[r2SCAN+rVV10] initially clean Ir(111) after adsorption of 7.9 O atoms per nm², 0.76 nm² cell (remark: from a provisional projection): mean oxygen–iridium ICOHP for added oxygen bound to 3 iridium atoms in a face-centered cubic hollow site = -3.37 eV, average O-Ir bond order (ICOBI) for added O at an fcc hollow site bonded to 3 Ir = 0.44